First-principles data

According to LAK on r²SCAN geometries, an In atom (bonded to 5 O and 1 H; to 6 O without the defect; 1.84 Å from the defect) at an O vacancy with one H 4.2 Å away (charge -1; as H on metal; the missing O was bonded to 1 In and 2 Ga; the metals nearest to the vacant site are Zn at 1.7 Å, In at 1.8 Å, In at 2.3 Å, In at 2.4 Å and Ga at 3.5 Å) in a-In–Ga–Zn–O with cation ratio In:Ga:Zn = 4:1:1 (remark: such values missed their lab check, which had only other elements; a learned potential made the glass; metals trap two of the electrons, and in HSE06 such forms are almost never as stable as charge +1) has a quadrupole coupling C_Q of ¹¹⁵In of -57 MHz.
According to r²SCAN+rVV10, a single Pd adatom on a free monolayer of MoS2, with one top S in 16 missing (unreacted adsorbed state) (remark: this method missed its lab check) has a binding energy against the free atom (positive if bound) of 4.56 eV.
According to HSE06-D3(BJ)//r²SCAN+rVV10, the reaction Hf* + 4 F* + 4 CH3COOH(g) → Hf vacancy + Hf(CH3COO)4(g) + 4 HF(g) at a top Hf atom (originally bonded to 6 F) on HfF$_{4}$(100) (1.52 nm² supercell) (remark: r2SCAN+rVV10 missed its lab check on which materials etch) has an overall reaction energy per atom removed of 3.58 eV.
At the harmonic transition-state theory on optB88-vdW//rev-vdW-DF2 level, the reaction HCOOH* → HCO* + OH* on Mo(321) precovered with 7.2 Cl per nm² (1.11 nm² cell) (remark: the same calculation in rev-vdW-DF2 missed its lab check on clean surfaces' barriers; any barrier to entering the layer is left out) shows a log10 of the reaction probability per collision from the gas (300 °C, if the layer doesn't block it) of -0.2.